* B32 LiAl, (001) biaxial strain, ε = +1.5%: DFT-PBEsol ρ_calc 1.761 g cm⁻³, mean NN distance 2.750 Å, smallest first-neighbour distance of lithium 2.750 Å, longest Li–neighbour distance in the first coordination sphere 2.750 Å, strain perpendicular to the (001) plane -1.627 %; vs measured: unstrained LiAl (δ, cubic, Fd-3m): density = 1.725 g/cm³
* InGaTe2 in I222, No. 23, uniaxial strain ε = +2.25% along [100]: mBJ (remark: doubtful: the gap is so narrow that the bands may be crossed or inverted) calculated band gap 0.1 eV